Formula; Space group; Case; Theory; ¹³C Fermi contact term a [MHz]; Anisotropic ¹³C HFC A_aniso (A∥ = A_iso + 2A_aniso) [MHz]; Local spin population from Voronoi analysis [electrons]
4H-silicon carbide; P6_3mc, hexagonal; complex of a B substitutional on C and an Al substitutional on Si, 4H polytype, charge -1, spin 1/2, on the hexagonal site of Si and the quasi-cubic site of C, about Cs symmetry, nucleus: C with 4 Si at 1.87 to 1.91 Å, 2.98 Å from the atom with the most spin, mean of 2 alike; DD-PBE0 on HSE06 geometries; 15.5; 5.65; 0.052